First-principles data

At the LDA+U level, Ta2NbVO10 [Pm] (remark: doubtful: it includes the strain energy of another functional's geometry) shows an alloy formation enthalpy from the P2/m parent compounds TaNbO5 and TaVO5 of 0.185 meV atom⁻¹.